Computed values

When BaGa4O7 (C2/c) is calculated with PBEsol+D3 (remark: doubtful: it includes the strain energy of another functional's geometry), the formation energy is -2.17 eV per atom.
We ran PET-OMat-S (machine-learned potential) on MoAlCu4 (C2) and found that its formation energy is 0.14 eV per atom.